{"formula": "LaInSiS4", "sg": "Pna2_1", "xc": "r2SCAN", "formation energy from the elements [eV atom⁻¹]": -1.35}